Crystal; Method; Remark; Calculated Eg (with band tails) [eV]
non-crystalline silicon aluminum yttrium oxynitride (Si₀.₆₅Al₀.₂₉Y₀.₀₆O₁.₆₆₆N₀.₁₀₆); HSE06; a learned potential made the glass; 5.35